Calculated properties

Compound  Space group  Method  Result
SrGa2  P6/mmm  DFT (r2SCAN)  ratio of the second-greatest to the greatest of the three principal plasma energies 1; share of sunlight that a flat surface absorbs 53 %; transmittance of daylight through a film 10 nm thick 44 %; plasmonic quality −ε1/ε2 at 250 nm 0.31; reflectance at 250 nm 49 %; contrast of the reflectance between polarisations at 250 nm 11 points
BaLa₃Te₄  Cmmm  r2SCAN+rVV10  ratio of the second-greatest to the greatest of the three principal plasma energies 0.98; share of sunlight that a flat surface absorbs 59 %; plasmonic quality −ε1/ε2 at 300 nm 0.00
Mg2ZrN2  P-3m1  DFT (r2SCAN)  ratio of the second-greatest to the greatest of the three principal plasma energies 1; share of sunlight that a flat surface absorbs 52 %; transmittance of daylight through a film 10 nm thick 68 %; plasmonic quality −ε1/ε2 at 633 nm 0.17; reflectance at 633 nm 52 %; contrast of the reflectance between polarisations at 633 nm 35 points
PdTe₄  Pmna  DFT (r2SCAN)  ratio of the second-greatest to the greatest of the three principal plasma energies 0.91; share of sunlight that a flat surface absorbs 37 %; transmittance of daylight through a film 10 nm thick 17 %; plasmonic quality −ε1/ε2 at 633 nm 0.35; reflectance at 633 nm 65 %; contrast of the reflectance between polarisations at 633 nm 16 points
ScNiGe  Pnma  DFT (r2SCAN)  ratio of the second-greatest to the greatest of the three principal plasma energies 0.71; share of sunlight that a flat surface absorbs 50 %; transmittance of daylight through a film 10 nm thick 30 %; plasmonic quality −ε1/ε2 at 633 nm 0.00; reflectance at 633 nm 48 %; contrast of the reflectance between polarisations at 633 nm 5 points
Fe₇Ni₂  P3̄m1  DFT (r2SCAN)  ratio of the second-greatest to the greatest of the three principal plasma energies 0.96; share of sunlight that a flat surface absorbs 34 %; transmittance of daylight through a film 10 nm thick 24 %; plasmonic quality −ε1/ε2 at 633 nm 0.40; reflectance at 633 nm 62 %; contrast of the reflectance between polarisations at 633 nm 2 points
Ta₃SiN₄  Pm3̄m  DFT (r2SCAN)  ratio of the second-greatest to the greatest of the three principal plasma energies 1; share of sunlight that a flat surface absorbs 22 %; transmittance of daylight through a film 10 nm thick 24 %; plasmonic quality −ε1/ε2 at 532 nm 0.855; reflectance at 532 nm 68 %; contrast of the reflectance between polarisations at 532 nm 0 points
D88 Ti₅Si₃  -  DFT (r2SCAN)  ratio of the second-greatest to the greatest of the three principal plasma energies 0.72; share of sunlight that a flat surface absorbs 45 %; transmittance of daylight through a film 10 nm thick 23 %; plasmonic quality −ε1/ε2 at 633 nm 0.01; reflectance at 633 nm 57 %; contrast of the reflectance between polarisations at 633 nm 9 points
BaPdGa  Pnma  DFT (r2SCAN)  ratio of the second-greatest to the greatest of the three principal plasma energies 0.72; share of sunlight that a flat surface absorbs 40 %; transmittance of daylight through a film 10 nm thick 33 %; plasmonic quality −ε1/ε2 at 633 nm 0.37; reflectance at 633 nm 57 %; contrast of the reflectance between polarisations at 633 nm 18 points
ZrTi₂Bi  Cmcm  r2SCAN+rVV10  ratio of the second-greatest to the greatest of the three principal plasma energies 0.99; share of sunlight that a flat surface absorbs 47 %; transmittance of daylight through a film 200 nm thick 0.00 %; plasmonic quality −ε1/ε2 at 555 nm 0.00; reflectance at 555 nm 51 %; contrast of the reflectance between polarisations at 555 nm 1 points
Hf₄CO  P2₁/c  DFT (r2SCAN)  ratio of the second-greatest to the greatest of the three principal plasma energies 0.68; share of sunlight that a flat surface absorbs 49 %; transmittance of daylight through a film 200 nm thick 0.00 %; plasmonic quality −ε1/ε2 at 555 nm 0.00; reflectance at 555 nm 42 %; contrast of the reflectance between polarisations at 555 nm 13 points
DyFe₄Si₂  Pnnm  DFT (r2SCAN)  ratio of the second-greatest to the greatest of the three principal plasma energies 0.93; share of sunlight that a flat surface absorbs 42 %; transmittance of daylight through a film 200 nm thick 0.00 %; plasmonic quality −ε1/ε2 at 555 nm 0.03; reflectance at 555 nm 50 %; contrast of the reflectance between polarisations at 555 nm 1 points
MnNi₄Zn₃  I4/mmm  DFT (r2SCAN)  ratio of the second-greatest to the greatest of the three principal plasma energies 0.74; share of sunlight that a flat surface absorbs 36 %; transmittance of daylight through a film 10 nm thick 26 %; plasmonic quality −ε1/ε2 at 633 nm 0.36; reflectance at 633 nm 61 %; contrast of the reflectance between polarisations at 633 nm 5 points
InTi3Se6  Cm  r2SCAN+rVV10  ratio of the second-greatest to the greatest of the three principal plasma energies 0.99; share of sunlight that a flat surface absorbs 62 %; transmittance of daylight through a film 10 nm thick 54 %; plasmonic quality −ε1/ε2 at 1550 nm 0.00; reflectance at 1550 nm 43 %; contrast of the reflectance between polarisations at 1550 nm 6 points
La₃SnO₂  I4/mmm  DFT (r2SCAN)  ratio of the second-greatest to the greatest of the three principal plasma energies 1; share of sunlight that a flat surface absorbs 58 %; transmittance of daylight through a film 200 nm thick 0.00 %; plasmonic quality −ε1/ε2 at 555 nm 0.00; reflectance at 555 nm 41 %; contrast of the reflectance between polarisations at 555 nm 3 points
La₄IrSe₃  R3̄m  r2SCAN+rVV10  ratio of the second-greatest to the greatest of the three principal plasma energies 1; share of sunlight that a flat surface absorbs 58 %; transmittance of daylight through a film 10 nm thick 64 %; plasmonic quality −ε1/ε2 at 633 nm 0.00; reflectance at 633 nm 15 %; contrast of the reflectance between polarisations at 633 nm 5 points
Os₃Sn₇  Im3̄m  DFT (r2SCAN)  ratio of the second-greatest to the greatest of the three principal plasma energies 1; share of sunlight that a flat surface absorbs 52 %; transmittance of daylight through a film 200 nm thick 0.00 %; plasmonic quality −ε1/ε2 at 555 nm 0.00; reflectance at 555 nm 36 %; contrast of the reflectance between polarisations at 555 nm 0 points
Hf₄BN₂  C2/m  DFT (r2SCAN)  ratio of the second-greatest to the greatest of the three principal plasma energies 0.85; share of sunlight that a flat surface absorbs 48 %; transmittance of daylight through a film 10 nm thick 29 %; plasmonic quality −ε1/ε2 at 633 nm 0.0294; reflectance at 633 nm 54 %; contrast of the reflectance between polarisations at 633 nm 1 points
VW₂MnB₄  Pmm2  DFT (r2SCAN)  ratio of the second-greatest to the greatest of the three principal plasma energies 0.92; share of sunlight that a flat surface absorbs 41 %; transmittance of daylight through a film 200 nm thick 0.00 %; plasmonic quality −ε1/ε2 at 555 nm 0.00; reflectance at 555 nm 54 %; contrast of the reflectance between polarisations at 555 nm 4 points
Pd₂GaTe  P2₁/c  DFT (r2SCAN)  ratio of the second-greatest to the greatest of the three principal plasma energies 0.78; share of sunlight that a flat surface absorbs 44 %; transmittance of daylight through a film 10 nm thick 25 %; plasmonic quality −ε1/ε2 at 633 nm 0.00; reflectance at 633 nm 51 %; contrast of the reflectance between polarisations at 633 nm 9 points
Ti₆Ga₂C  P4/mmm  DFT (r2SCAN)  ratio of the second-greatest to the greatest of the three principal plasma energies 1; share of sunlight that a flat surface absorbs 47 %; transmittance of daylight through a film 10 nm thick 20 %; plasmonic quality −ε1/ε2 at 633 nm 0.00; reflectance at 633 nm 51 %; contrast of the reflectance between polarisations at 633 nm 0 points
Ti5Ge2Sb2  Cmce  DFT (r2SCAN)  ratio of the second-greatest to the greatest of the three principal plasma energies 0.98; share of sunlight that a flat surface absorbs 49 %; transmittance of daylight through a film 10 nm thick 31 %; plasmonic quality −ε1/ε2 at 633 nm 0.00; reflectance at 633 nm 44 %; contrast of the reflectance between polarisations at 633 nm 1 points
Nb₃Si₂  P4/mbm  DFT (r2SCAN)  ratio of the second-greatest to the greatest of the three principal plasma energies 1; share of sunlight that a flat surface absorbs 43 %; transmittance of daylight through a film 10 nm thick 24 %; plasmonic quality −ε1/ε2 at 633 nm 0.00; reflectance at 633 nm 55 %; contrast of the reflectance between polarisations at 633 nm 0 points
Sc₃InN₂  P6₃/mmc  DFT (r2SCAN)  ratio of the second-greatest to the greatest of the three principal plasma energies 1; share of sunlight that a flat surface absorbs 49 %; transmittance of daylight through a film 200 nm thick 0.00 %; plasmonic quality −ε1/ε2 at 555 nm 0.21; reflectance at 555 nm 49 %; contrast of the reflectance between polarisations at 555 nm 8 points